Simulation summary

Q: What does PBEsol give for the (100) surface of InGaP2 (Pmn21) (4.0 Å film)?
A: The average nearest-neighbour interatomic distance is 2.344 Å, the distance between the top and bottom atomic planes of the slab is 2.530 Å and the smallest interatomic separation is 2.288 Å.

Task: estimate the PBEsol result for the (110) surface of MnFe (Pm-3m) (5.9 Å film).
Answer: average nearest-neighbour interatomic distance 2.359 Å, distance between the top and bottom atomic planes of the slab 3.836 Å and smallest interatomic separation 2.351 Å

Task: estimate the PBEsol result for a hexagonal AlInO3(10-10) slab (P63/mmc, no. 194) (11.3 Å film).
Answer: average nearest-neighbour interatomic distance 1.912 Å, distance between the top and bottom atomic planes of the slab 10.53 Å and smallest interatomic separation 1.749 Å

Task: estimate the r2SCAN result for a rutile SnO2(100) slab (12.1 Å film).
Answer: average nearest-neighbour interatomic distance 2.039 Å, distance between the top and bottom atomic planes of the slab 11.67 Å and smallest interatomic separation 2.004 Å

Q: What does PBE+D3(BJ) give for a sheet of TiSnSSe3 (Cm) (1 layer)?
A: The average nearest-neighbour interatomic distance is 2.542 Å, the vertical distance between the top and bottom atoms is 3.179 Å, the lattice parameter a is 3.566 Å and the lattice constant b is 6.507 Å.

Q: What does PBEsol give for a trigonal PtSeTe(11-20) slab (P3m1, no. 156) (9.8 Å film)?
A: The average nearest-neighbour interatomic distance is 2.496 Å, the distance between the top and bottom atomic planes of the slab is 7.507 Å and the smallest interatomic separation is 2.428 Å.

Task: estimate the PBE result for a wurtzite CdS(11-20) slab (4.2 Å film).
Answer: average nearest-neighbour interatomic distance 2.483 Å, distance between the top and bottom atomic planes of the slab 2.422 Å and smallest interatomic separation 2.483 Å

Q: What does PBEsol give for a trigonal B2NP(11-20) slab (P3m1, no. 156) (7.2 Å film)?
A: The average nearest-neighbour interatomic distance is 1.622 Å, the distance between the top and bottom atomic planes of the slab is 6.519 Å and the smallest interatomic separation is 1.441 Å.

Q: What does PBEsol give for a film with its surfaces parallel to the (10-10) planes of AlAs (about 14 Å thick, with P for the outermost As)?
A: The average nearest-neighbour interatomic distance is 2.397 Å, the vertical distance between the top and bottom atoms is 11.72 Å and the distance from a substituent to the closest unsubstituted atom of the slab is 2.264 Å.

Task: estimate the r²SCAN+D3(BJ) result for a 2D sheet of monoclinic TaSnS3Se (Pm, no. 6) (2 layers).
Answer: average nearest-neighbour interatomic distance 2.488 Å, vertical distance between the top and bottom atoms 8.891 Å and average interlayer distance d 5.920 Å

Task: estimate the PBE result for a film with its surfaces parallel to the (0001) planes of Co (about 14 Å thick, with Ir for the outermost Co).
Answer: average nearest-neighbour interatomic distance 2.477 Å, vertical distance between the top and bottom atoms 12.38 Å and distance from a substituent to the closest unsubstituted atom of the slab 2.604 Å

Q: What does PBEsol give for a tetragonal ZnGa2S4(101) slab (I-42m, no. 121) (9.3 Å film)?
A: The average nearest-neighbour interatomic distance is 2.222 Å, the distance between the top and bottom atomic planes of the slab is 8.413 Å and the smallest interatomic separation is 2.143 Å.

Q: What does PBEsol give for a beta-MoNi4(001) slab (5.3 Å film)?
A: The average nearest-neighbour interatomic distance is 2.413 Å, the distance between the top and bottom atomic planes of the slab is 3.405 Å and the smallest interatomic separation is 2.403 Å.

Task: estimate the PBEsol result for an orthorhombic TiMnZnPb(110) slab (Pmm2, no. 25) (7.1 Å film) (remark: doubtful).
Answer: average nearest-neighbour interatomic distance 2.681 Å, distance between the top and bottom atomic planes of the slab 5.595 Å and smallest interatomic separation 2.571 Å

Task: estimate the r2SCAN result for a monoclinic KO3Cl(010) slab (P21/m, no. 11) (5.6 Å film).
Answer: average nearest-neighbour interatomic distance 1.717 Å, distance between the top and bottom atomic planes of the slab 5.046 Å and smallest interatomic separation 1.472 Å

Q: What does PBEsol give for an orthorhombic ScVB2(100) slab (Pmn21, no. 31) (9.2 Å film)?
A: The average nearest-neighbour interatomic distance is 2.006 Å, the distance between the top and bottom atomic planes of the slab is 8.183 Å and the smallest interatomic separation is 1.711 Å.

Q: What does PBE give for a quartz-type GeO2(0001) slab (9.6 Å film)?
A: The average nearest-neighbour interatomic distance is 1.757 Å, the distance between the top and bottom atomic planes of the slab is 7.150 Å and the smallest interatomic separation is 1.749 Å.

Task: estimate the PBEsol result for a trigonal NiCo2SiGe(11-20) slab (P3m1, no. 156) (5.7 Å film).
Answer: average nearest-neighbour interatomic distance 2.304 Å, distance between the top and bottom atomic planes of the slab 3.942 Å and smallest interatomic separation 2.209 Å

Task: estimate the PBE+D3(BJ) result for a 2D sheet of monoclinic ordered Hf0.5Zr0.5Se3 (Pm, no. 6) (1 layer).
Answer: average nearest-neighbour interatomic distance 2.558 Å, vertical distance between the top and bottom atoms 6.188 Å, lattice parameter a 3.715 Å and lattice constant b 5.371 Å

Task: estimate the PBE result for an orthorhombic ordered W0.5Mo0.5(010) slab (Cmmm, no. 65) (11.2 Å film).
Answer: average nearest-neighbour interatomic distance 2.684 Å, distance between the top and bottom atomic planes of the slab 8.803 Å and smallest interatomic separation 2.666 Å

Q: What does PBE+D3(BJ) give for a sheet of InSbSe3 (R3m) (2 layers)?
A: The average nearest-neighbour interatomic distance is 2.766 Å, the vertical distance between the top and bottom atoms is 15.84 Å and the average interlayer distance d is 9.274 Å.

Q: What does PBE give for an orthorhombic TaV(100) slab (Cmmm, no. 65) (6.4 Å film)?
A: The average nearest-neighbour interatomic distance is 2.619 Å, the distance between the top and bottom atomic planes of the slab is 4.698 Å and the smallest interatomic separation is 2.567 Å.

Task: estimate the PBE result for a cubic AgCuNiSn(110) slab (F-43m, no. 216) (4.4 Å film).
Answer: average nearest-neighbour interatomic distance 2.620 Å, distance between the top and bottom atomic planes of the slab 2.925 Å and smallest interatomic separation 2.587 Å

Task: estimate the PBEsol result for a rhombohedral Ti2CN(11-20) slab (R-3m, no. 166) (6.0 Å film).
Answer: average nearest-neighbour interatomic distance 1.998 Å, distance between the top and bottom atomic planes of the slab 4.546 Å and smallest interatomic separation 1.966 Å

Q: What does PBEsol give for a rock-salt RbBr(001) slab (6.8 Å film)?
A: The average nearest-neighbour interatomic distance is 3.374 Å, the distance between the top and bottom atomic planes of the slab is 3.423 Å and the smallest interatomic separation is 3.374 Å.

Task: estimate the PBEsol result for the (10-10) surface of CoTe (P63/mmc) (13.3 Å film).
Answer: average nearest-neighbour interatomic distance 2.522 Å, distance between the top and bottom atomic planes of the slab 12.04 Å and smallest interatomic separation 2.468 Å

Task: estimate the PBE result for a tetragonal Zr4CuHg(101) slab (P4/mmm, no. 123) (12.4 Å film).
Answer: average nearest-neighbour interatomic distance 2.956 Å, distance between the top and bottom atomic planes of the slab 11.10 Å and smallest interatomic separation 2.809 Å

Q: What does PBEsol give for a cubic RuCoNiAl(110) slab (F-43m, no. 216) (6.1 Å film)?
A: The average nearest-neighbour interatomic distance is 2.434 Å, the distance between the top and bottom atomic planes of the slab is 4.342 Å and the smallest interatomic separation is 2.386 Å.

Task: estimate the PBEsol result for a film with its surfaces parallel to the (010) planes of FeB4 (about 8 Å thick, with C for the outermost B) (remark: doubtful).
Answer: average nearest-neighbour interatomic distance 1.688 Å, vertical distance between the top and bottom atoms 6.942 Å and distance from a substituent to the closest unsubstituted atom of the slab 1.499 Å

Task: estimate the PBEsol result for a hexagonal MoRu(11-20) slab (P-6m2, no. 187) (6.9 Å film).
Answer: average nearest-neighbour interatomic distance 2.580 Å, distance between the top and bottom atomic planes of the slab 5.279 Å and smallest interatomic separation 2.552 Å

Q: What does PBE give for the (110) surface of chalcopyrite CuInSe2 (I-42d) (4.1 Å film)?
A: The average nearest-neighbour interatomic distance is 2.458 Å, the distance between the top and bottom atomic planes of the slab is 2.703 Å and the smallest interatomic separation is 2.352 Å.

Q: What does r2SCAN give for a monoclinic In3Ga3Sb2As4(010) slab (Cm, no. 8) (19.2 Å film)?
A: The average nearest-neighbour interatomic distance is 2.542 Å, the distance between the top and bottom atomic planes of the slab is 17.94 Å and the smallest interatomic separation is 2.446 Å.